r2SCAN meta-GGA run on CaY3Mn4Si4 (P4mm) finished: Ca 3d partial density of states at the Fermi level per eV per Ca atom = 0.36, Y 4d partial density of states at the Fermi level per eV per Y atom = 0.76, Mn 3d partial density of states at the Fermi level per eV per Mn atom = 0.57, Si 3p partial density of states at the Fermi level per eV per Si atom = 0.13
r2SCAN meta-GGA run on SrMg3Ga2 (Immm) finished: imaginary dielectric function ε_2 (interband only) at 0.5 eV = 37, imaginary dielectric function ε_2 (interband only) at 0.75 eV = 20, imaginary dielectric function ε_2 (interband only) at 1 eV = 21, imaginary dielectric function ε_2 (interband only) at 1.25 eV = 23, imaginary dielectric function ε_2 (interband only) at 1.5 eV = 28, imaginary dielectric function ε_2 (interband only) at 2 eV = 27